First-principles data

[WC] monoclinic ordered CdS0.4Se0.2Te0.4 (Cm), V_{S}[0] center (site 2 of 2), relative to the pure elements, supercell of 30 atoms (remark: doubtful: it includes the strain energy of another functional's geometry): defect formation energy = 2.85 eV
[GGA-PBE] trigonal ordered Cd0.5Zn0.5Te (P3m1), (11-20) face, 9.0-Å-thick slab: surface energy = 0.15 J/m2
[GGA-PBE] Sn2SiGe3 (Cm): calculated band gap = 0.00 eV
[optB88-vdW] tetragonal Cu2ZnSnSe4 (I-42m), In_{Sn} center, 1 in every 4 substituted (remark: doubtful: it includes the strain energy of another functional's geometry): substitution energy = -0.46 eV